Calculated properties

Compound, Space group, Method, Shear modulus (Hill average) [GPa], Young's modulus (Hill average) [GPa], Elastic constant C11 [GPa], Elastic constant C12 [GPa], Elastic constant C44 [GPa], Poisson's ratio (Hill average)
Pd2AgSn, #225, MACE-MPA-0 (machine-learned potential), 19.16, 54.27, 113.6, 105.8, 46.76, 0.417